DFT results

At the r2SCAN level, the O-Ti pair (O(S)–Ti(Mo)) in molybdenite (molybdenum disulfide) [P63/mmc] (2H phase, experimental lattice parameters, -1 charge state, Cs symmetry) shows a length of the defect's O-Ti bond of 1.998 Å and a total spin magnetic moment of 1 μB.